{"compound": "RuZrPbSrO6", "space_group": "I-4, No. 82", "method": "LDA", "magnetic moment [μB per atom]": 0.2}
{"compound": "Co4Pt2Ni", "space_group": "C2/m", "system": "(100) surface, 12.7 Å film", "method": "optB88-vdW", "magnetic moment [μB per atom]": 1.2}
{"compound": "Heusler Co2MnSi", "space_group": "Fm-3m, No. 225", "system": "(110) slab, film 3.9 angstroms in thickness", "method": "PBE", "magnetic moment [μB per atom]": 1.1}
{"compound": "TaVN2", "space_group": "P-6m2", "system": "(11-20) surface, 8.5 Å film", "method": "PBE", "magnetic moment [μB per atom]": 0.2}
{"compound": "L10 FeNi", "system": "(101) slab, film 4.1 angstroms in thickness", "method": "PBE", "magnetic moment [μB per atom]": 1.8}
{"compound": "SrCaVTaO6", "space_group": "Pmmm", "method": "LDA", "magnetic moment [μB per atom]": 0.2}
{"compound": "SnCrO4", "space_group": "Cmmm, No. 65", "system": "(100) slab, film 9.8 angstroms in thickness", "method": "PBEsol", "magnetic moment [μB per atom]": 0.3}
{"compound": "beta-cesium chromium trichloride", "method": "r2SCAN", "remark": "not the ground state", "magnetic moment [μB per atom]": 0.8}
{"compound": "AlMn3", "space_group": "Fm-3m, No. 225", "method": "WC", "remark": "not the ground state; doubtful: the run may have ended in a false, metastable or unconverged electronic or spin state", "magnetic moment [μB per atom]": 0.7}
{"compound": "iron monoboride (FeB)", "space_group": "Pnma, No. 62", "system": "(001) slab, film 5.9 angstroms in thickness", "method": "PBEsol", "magnetic moment [μB per atom]": 0.9}
{"compound": "WVO4", "space_group": "Cmmm", "system": "(100) surface, 13.2 Å film", "method": "PBEsol", "remark": "not the ground state", "magnetic moment [μB per atom]": 0.2}
{"compound": "AlVLi2O4", "space_group": "Pmmn, No. 59", "system": "(100) slab, film 10.1 angstroms in thickness", "method": "HSE06+D3(BJ)", "magnetic moment [μB per atom]": 0.2}
{"compound": "NiPd", "system": "(110)-oriented slab, ~9 Å slab cut parallel to {100} of the cubic parent structure, with Pt occupying the outermost Pd sites", "method": "PBEsol", "magnetic moment [μB per atom]": 0.6}
{"compound": "NiCu", "system": "(11-20) film, about 7 Å thick ({110} on the underlying cubic axes)", "method": "r2SCAN", "magnetic moment [μB per atom]": 0.2}
{"compound": "diiron silicide (Fe2Si)", "space_group": "I4/mmm, No. 139", "system": "(001) slab, film 17.6 angstroms in thickness", "method": "r2SCAN", "magnetic moment [μB per atom]": 1.3}
{"compound": "MnNbBaAs2", "space_group": "I-4m2, No. 119", "method": "PBE", "magnetic moment [μB per atom]": 0.4}